Q: What does r2SCAN+rVV10 give for a short-circuited TiN(111)/Al0.67Sc0.33N(0001)/TiN(111) capacitor with a wurtzite film and Ti-terminated electrodes (8 cation planes thick, ordered alloy with zigzag chains of the rarer cation, rock-salt TiN strained to fit the film, abrupt single-domain model, with Nb in place of the metal of the electrode's first plane at its top interface, polarized away from the top interface) (remark: not checked against measurements)?
A: The mean bulk cation–anion polar displacement along the out-of-plane direction is 0.50 angstrom.